First-principles data

[HISS] beta-Ga₂O₃ (#12), H-S pair (Hᵢ–S_O), on the O site with 3 Ga neighbours at a mean 1.91 Å, net spin 1 μB at charge +2 and 0 μB at charge +1 (remark: one charge is never the lowest (negative U); the pair isn't bound at some charges; this method missed its lab check): transition level ε(+2/+1) measured from the VBM = 1.31 eV, transition level ε(+2/+1) measured down from the CBM = 4.09 eV
[DD-PBE0 on r²SCAN geometries] interstitial Li in amorphous HfO₂, charge +1, Fermi level at mid-gap, mean over cells' lowest sites (remark: not checked against measurements; a learned potential made the glass): dissolution energy with respect to a free Li atom = -3.94 eV
[r²SCAN] monoclinic ZrO₂, Au substitutional on Zr (Au_Zr), net spin 1 μB at charge -2 and 0 μB at charge -3, in a metastable form at charge -3 (remark: this method missed its lab check): transition level ε(−2/−3) measured from the VBM = 2.99 eV, transition level ε(−2/−3) measured down from the CBM = 1.17 eV
[PBEsol] H diffusion in bulk hcp Ti (remark: the same calculation in r2SCAN missed its lab check): energy of substitutional H relative to the lowest-energy H configuration there = 1.94 eV, energy penalty for interstitial occupancy by H relative to its most stable state there = 0.00 eV
[PBEsol] amorphous InGaZnO4 with 6.9 OH per nm², band of the bend of OH bonded to Ga (the higher in wavenumber of 2 such; one mode per cell) at the reacting site after the step O-H* + O-AlMe2* → (O)2AlMe* + CH4 (earlier: AlMe3 monomer binds at O-H and loses Me as CH4), 1.2 nm² cell (remark: not checked against measurements; one small patch, and a learned potential made the glass; another conformer than in r2SCAN+rVV10; the product may have lower forms): IR intensity per cell with the field normal to the surface = 21 km/mol
[HSE06-D3//r²SCAN+rVV10] H₂O₂/m-HfO₂(001) (clean surface), coverage 0.95 per nm², reacted: split into O2H (on Hf) and H (on O), 1 O-H bond opened (remark: the surface is metastable, as it has a lower form; other products may be lower): E_ads for reactive adsorption from the gas phase (negative if exothermic) = -3.19 eV
[rev-vdW-DF2] reaction Ti(N(CH3)2)3(Cp)* → Ti(CH3NCH2)(N(CH3)2)2(Cp)* + H* on Si-terminated C54-TiSi2(111) precovered with 8.8 Si per nm², 1.82 nm² cell (remark: this method missed its lab check on clean surfaces' barriers; the barrier may be too high, as the path starts above the reactants' lowest state; the search may have missed a lower arrangement of the layer): barrier height from the adsorbed reactant to the transition state = 1.04 eV, saddle-point energy with respect to the gaseous reactant = -0.43 eV, transition-state destabilisation relative to the clean surface, both energies referenced to the gas (positive = less stable) = -0.30 eV
[HSE06] ordered Ga₀.₂₅Al₀.₇₅P (#215), Na substitutional on Al (Na_Al), an ordered alloy (remark: a charge may not be stable): transition level ε(+1/0) measured from the VBM = 0.37 eV, transition level ε(+1/0) measured down from the CBM = 1.94 eV, transition level ε(0/−1) measured from the VBM = 0.58 eV, transition level ε(0/−1) measured down from the CBM = 1.73 eV
[HISS] oxygen vacancy near the GeO₂/Ge(001) interface, 5.1 Å into the amorphous GeO2 from interface 2, total charge 0, reaction: Ge-Ge + HF → Ge-F + H-Ge (remark: one path at one site in one model; may include a change elsewhere in the stack; not checked against measurements): E_IS − E(site⁰) − E(HF, gas) = -0.38 eV, E_TS relative to neutral site + HF(g) = 0.78 eV, FS energy referenced to the separated reactants, neutral site and gas-phase HF = -1.56 eV
[HSE06] interstitial oxygen in amorphous indium zinc oxide (In:Zn = 5:1), at a site where it rests at charge 0 as a peroxide ion, with O bonded to In at 2.12 Å, In at 2.19 Å, and O bonded to In at 2.18 Å, In at 2.42 Å (remark: a learned potential made the glass; not checked against measurements, and a related check on crystals missed; a single hole may be bound too weakly; one site in one model): transition level ε(−1/−2) measured down from the CBM = 0.91 eV, transition level ε(−1/−2) measured from the VBM = 1.07 eV
[rev-vdW-DF2] SiHCl₃* dissociation to SiCl₃* + H* at the (100) surface of rhodium (remark: this method missed its lab check; it probably has a faster way to split; the saddle is mainly another motion than the bond's breaking): barrier height from the adsorbed reactant to the transition state = 0.12 eV, saddle-point energy with respect to the gaseous reactant = -0.50 eV
[r²SCAN] amorphous In-Ga-Zn oxide (In:Ga:Zn = 1:1:4), Zn atom (neighbours O at 2.07, 2.10, 2.13 and 2.27 Å; H at 1.67 Å; nearest metal In at 2.80 Å; 1.67 Å from the defect) at an O vacancy with one H 4.2 Å away (charge -1; as H on metal; the missing O was bonded to 1 In and 3 Zn; the metals nearest to the vacant site are Ga at 1.5 Å, In at 1.8 Å, Zn at 2.5 Å, Zn at 2.6 Å and Zn at 3.3 Å) (remark: not checked against measurements; a learned potential made the glass; metals trap two of the electrons, and in HSE06 such forms are almost never as stable as charge +1; without the cell's charged background, about 0.2 eV higher per unit of positive charge; with the core hole its sign may differ): Zn 1s BE shift (initial state only) vs. mean Zn BE of the defect-free film = 0.54 eV, Zn 1s binding energy shift in the initial-state approximation, relative to the same atom without the defect = 0.55 eV
[r²SCAN] Si dangling bond back-bonded to two O atoms and one Si atom near the SiO₂/Si₀.₇₅Ge₀.₂₅(110) interface (Si₀.₇₅Ge₀.₂₅ strained to Si), 1.4 Å into the amorphous SiO2 from interface 1, total charge 0, reaction: Si• + NH3 → Si-NH2 + H (remark: one path at one site in one model; the bonds that change differ from those named; the released atom ends up bonded, not free; only one step of a longer route, starting from an intermediate; only H's modes are counted; not checked against measurements): forward-barrier shift from zero-point motion with hydrogen = -0.248 eV, zero-point energy of the transition state minus that of the reactant state, with deuterium = -0.176 eV, zero-point energy correction to the reverse barrier for hydrogen = -0.048 eV, zero-point contribution to the barrier of the back reaction with deuterium = -0.034 eV
[PBEsol] SiO₂(101) (α-cristobalite, 4.9 single silanols/nm²), band of the free N-H stretch of hydrogen-bonded NH2 bonded to Mo (one mode per cell) at the reacting site after the step O-MoOCl3* + NH3 → O-MoOCl2(NH2)* + HCl (earlier: MoOCl4 binds at O-H and loses Cl as HCl), 1.6 nm² cell (remark: the product may have lower forms): bond length averaged over the stretching bonds = 1.025 Å
[RPBE on r²SCAN geometries] ScAl (#221), Ir diffusing by the vacancy mechanism, on Sc's site, paired with a vacancy of Sc, rich limits set by the pure elements or spontaneous vacancies, ignoring other compounds (remark: the same calculation in r2SCAN missed its lab check; may not be converged with the cell's size; diffusion in real samples may be far faster): Q with thermal equilibrium vacancies (Sc-rich limit) = 2.06 eV, Q with thermal equilibrium vacancies (Al-rich limit) = 1.19 eV
[LAK on r²SCAN geometries] amorphous InZnO_x (In/Zn = 1/1), O atom (bonded to 1 In and 3 Zn; 2.99 Å from the defect) at interstitial H (charge -1; as a hydroxyl; nearest metals Zn at 2.6 Å, Zn at 2.6 Å, In at 2.7 Å, In at 2.7 Å and Zn at 3.0 Å) (remark: such values missed their lab check; a learned potential made the glass; it may ionize in a larger cell; metals trap two of the electrons, and in HSE06 such forms are almost never as stable as charge +1; includes a lasting rearrangement of the glass): C_Q (e²qQ/h) of ¹⁷O = 2.34 MHz
[PW6B95-D3(BJ)//ωB97X-D3(BJ)] gas-phase abstraction Ru(EtCp)(dmpd) + F → Ru(cyclo[C(CHCH3)CHCHCHCH])(dmpd) + HF, dmpd: 2,4-dimethylpentadienyl (remark: the same calculation in ωB97M-V missed its lab check on activation energies): enthalpy barrier at 298 K with respect to the free reactants on the doublet potential energy surface = -140.3 kJ/mol
[r²SCAN with HSE06 band edges] ordered In₀.₅Al₀.₅P (#115), B interstitial (Bᵢ) (remark: a lower state may be missing): E_ZPL (hole capture, initial charge 0) = 1.45 eV, reorganization energy for hole capture by the q = 0 defect = 0.33 eV, mean phonon energy E_ph for capture of a hole by the 0 charge state = 39 meV, lower bound on the Huang–Rhys factor S for hole capture in charge state 0 = 8.3, classical barrier height E_b for nonradiative h⁺ capture at q = 0 = 0.97 eV, emission linewidth at room temperature for hole capture by the 0 charge state = 0.33 eV
[LAK on r²SCAN geometries] ZnTe (F-43m) with As on 3.12% of the Te sites (5.6×10²⁰ cm⁻³), periodic array of neutral dopants, at the undoped r2SCAN+rVV10 lattice, no spin-orbit coupling (remark: the same calculation in HSE06 missed its lab check): theoretical Δ(E_C − E_V) of the pristine host with the same density p of jellium-compensated holes = 0.003 eV, upward shift of the absorption onset energy (pristine host, same hole density, uniform neutralising background) = 0.293 eV, optical effective mass for the same hole doping modelled by a uniform neutralising background instead of dopants = 0.530 m0, unscreened plasmon energy of the undoped host at matched hole density in a homogeneous neutralizing background = 1.20 eV
[r²SCAN+rVV10] rutile TiO₂ codoped with 1 Y_Ti and 1 Sb_Ti per 16 f.u., lowest arrangement found, stress-free, space group Cm (remark: not checked against measurements; the rutile cell can't hold a distortion that may lower it): greatest distance of any O atom from its ideal site = 0.32 Å
[RPBE//rev-vdW-DF2] surface step Ir(CH₂CHCH₂)₃* + O* → Ir(CH₂CHCH₂)₂(CH₂CHCH)* + OH* on an Ir(111) slab carrying 5.0 preadsorbed O atoms per nm², 1.61 nm² cell (remark: the barrier may be too high, as the path starts above the reactants' lowest state): barrier height from the separately adsorbed reactants = 1.32 eV
[r²SCAN] zinc-blende GaSb (#216), vacancy-Si pair (V_Sb–Si_Sb), charge 0, C1 symmetry, local vibrational mode: the highest of 3: change in harmonic wavenumber when the defect's silicon-28 atom is replaced by silicon-30 = -10.0 cm^-1
[r²SCAN-D4//ωB97X-D3(BJ)] gas-phase oxidative addition Ru(Me-amd)2(CO) + SiH2Cl2 → Ru(Me-amd)2(SiH2Cl)Cl(CO), Me-amd: N,N'-dimethylacetamidinate (remark: the same calculation in ωB97M-V missed its lab check on transition metals' reaction enthalpies; a species has a lower, rearranged form; the bond is only partly broken in the product): Δ_rH(298 K) = -57.4 kJ/mol
[harmonic transition-state theory on r²SCAN+rVV10//rev-vdW-DF2] the reaction acac* + CH3CH2OH* → Hacac* + CH3CH2O* on Cu(111), Hacac: acetylacetone (enol), acac: acetylacetonate (remark: the same calculation in rev-vdW-DF2 missed its lab check on barriers; a lower minimum lies just before the saddle): log10 k_fwd (s⁻¹ per site, unit coverages) at 200 °C = 10.6, log10 k_fwd (s⁻¹ per site, unit coverages) at 300 °C = 10.7, log10 k_fwd (s⁻¹ per site, unit coverages) at 400 °C = 10.8